Simulation summary

crystal; space group; functional; Sb 5p electron count per atom (filled states); Sb 5p-band center vs. E_F (occupied states) [eV]
Ca2RhIrSb2; No. 72; r2SCAN; 4.0; -3.71